Crystal, Case, Theory, Remark, Activation barrier from the separately adsorbed reactants [eV]
reaction Ru(dmbd)* + O* → Ru(CH3C(CH)C(CH2)CH3)* + OH* on Ru(0001), "dmbd: 2,3-dimethylbutadiene", r2SCAN+rVV10//rev-vdW-DF2, the same calculation in rev-vdW-DF2 missed its lab check, 1.79
WO₂Cl₂* + SiI₃* → WO₂Cl* + SiClI₃* step on the (112) surface of tetragonal WSi₂ with Si termination, -, r2SCAN+rVV10//rev-vdW-DF2, "the same calculation in rev-vdW-DF2 missed its lab check; only an estimate, as no saddle converged; further bonds break past the saddle", 1.33
acac* + N2H4* → Hacac* + NH2NH* on Rh(111), "Hacac: acetylacetone (enol), acac: acetylacetonate", r2SCAN+rVV10//rev-vdW-DF2, the same calculation in rev-vdW-DF2 missed its lab check; a lower minimum lies just before the saddle; the slab's lower magnetic state isn't used, 0.28
step in which adsorbed Ir(CH₂CHCH₂)(CO)₃ and adsorbed O react to give adsorbed Ir(CH₂CCH₂)(CO)₃ and adsorbed OH on Ir(211), -, RPBE//rev-vdW-DF2, "the barrier may be far too high, as the path may not begin at the reactant's lowest pose; probably too high; only an estimate, as no saddle converged", 1.08
surface reaction H₂* + Br* → HBr* + H* on the Al-terminated Al₃Ti(110) surface, -, rev-vdW-DF2, this method missed its lab check; DFT didn't follow the whole path, 1.32
the reaction Cu(Me-amd)* + H* → Cu* + HMe-amd* on Cu(111), "HMe-amd: N,N'-dimethylacetamidine, Me-amd: N,N'-dimethylacetamidinate", rev-vdW-DF2, "this method missed its lab check; the saddle is only one stage's, and another may be higher; DFT didn't follow the whole path", 0.77
step in which adsorbed MoOCl₃ and adsorbed B react to give adsorbed MoOCl₂ and adsorbed BCl on Mo(110), -, optB88-vdW//rev-vdW-DF2, "the same calculation in rev-vdW-DF2 missed its lab check; only an estimate, as no saddle converged", 1.14
adsorbed MoI₄ + adsorbed Si → adsorbed MoI₃ + adsorbed SiI on Si-terminated Mo₃Si(110), -, rev-vdW-DF2, "this method missed its lab check; only an estimate, as no saddle converged", 0.46
conversion of Rh(CH₃CH(CH₂)CH₃)(PF₃)₂ + H to Rh(PF₃)₂ + CH₃CH(CH₃)CH₃ (all species adsorbed) on the Al/Rh termination of RhAl(110), -, optB88-vdW//rev-vdW-DF2, the same calculation in rev-vdW-DF2 missed its lab check, 0.34
the reaction Ti(CH3CH(CH3)O)* + H* → Ti* + CH3CH(CH3)OH* on Al-terminated γ-TiAl(110), -, optB88-vdW//rev-vdW-DF2, "the same calculation in rev-vdW-DF2 missed its lab check; the saddle is only one stage's, and another may be higher; DFT didn't follow the whole path", 2.28
the reaction IrCl(CO)3* + SiCl3* → Ir(CO)3* + SiCl4* on Si-terminated IrSi(011) (axes b < a < c), -, r2SCAN+rVV10//rev-vdW-DF2, "the same calculation in rev-vdW-DF2 missed its lab check; the surface itself rearranges; only an estimate, as no saddle converged", 1.92
*AlH₃F + *RuF₄ → *RuHF₄ + *AlH₂F on Al-terminated RuAl(100), -, RPBE//rev-vdW-DF2, "the barrier may be too low, as DFT didn't follow the whole path", 1.89
the reaction Mo(NH)I3* + H* → Mo(NH)I2* + HI* on Mo/N-terminated β-Mo2N(001), -, optB88-vdW//rev-vdW-DF2, "the same calculation in rev-vdW-DF2 missed its lab check; the program warned about an electronic state; close to its periodic image, so may depend on the cell's size; only an estimate, as no saddle converged", 2.35
AlF(ad) + H(ad) → Al(ad) + HF(ad) on Al/Co-terminated CoAl(110), -, optB88-vdW//rev-vdW-DF2, the same calculation in rev-vdW-DF2 missed its lab check; the top lies below the separated reactants or products, 2.71
step in which adsorbed WOCl₄ and adsorbed Al react to give adsorbed WOCl₃ and adsorbed AlCl on W(110), -, r2SCAN+rVV10//rev-vdW-DF2, "the same calculation in rev-vdW-DF2 missed its lab check; the barrier may be too low, as DFT didn't follow the whole path", 0.26
Ni(tmeda)Cl₂* + AlH(CH₃)₂* → Ni(tmeda)Cl* + AlH(CH₃)₂Cl* on the Al/Ni-terminated NiAl(110) surface, tmeda: tetramethylethylenediamine, optB88-vdW//rev-vdW-DF2, "the same calculation in rev-vdW-DF2 missed its lab check; only an estimate, as no saddle converged; further bonds break past the saddle", 0.34
reaction Ta(N(CH3)2)2* + H* → Ta(N(CH3)2)* + HN(CH3)2* on Al-terminated Al3Ta(110), -, RPBE//rev-vdW-DF2, "the saddle is only one stage's, and another may be higher; DFT didn't follow the whole path", 0.77
iodine-assisted abstraction NH₃* + I* → NH₂* + HI* on Ni-terminated δ-Ni₂Si(100) (axes b < a < c), -, optB88-vdW//rev-vdW-DF2, the same calculation in rev-vdW-DF2 missed its lab check, 1.95
reaction H2O* + Cl* → HCl* + OH* on Mo/Si-terminated tetragonal MoSi2(110), -, RPBE//rev-vdW-DF2, -, 1.03
elementary step H₂O* + O* → 2OH* on TiN(100) with mixed N/Ti termination, -, RPBE//rev-vdW-DF2, a lower minimum lies just before the saddle; the top lies below the separated reactants or products, -0.43